[PBEsol on HSE06 geometries] rutile GeO2, Cd-for-Ge substitution, charge -1, spin 1/2, about D2h symmetry, nucleus: Ge with 6 O at 1.87 to 1.91 Å, 5.76 Å from the atom with the most spin, mean of 2 alike (remark: the sign means little, as η is near 1): e²qQ/h of ⁷³Ge = -17.9 MHz